Calculated properties

r2SCAN+rVV10 predicts that Sn2CdO3 (space group P21/m) (remark: doubtful: the gap is so narrow that the bands may be crossed or inverted) has a computed E_g of 0.10 eV.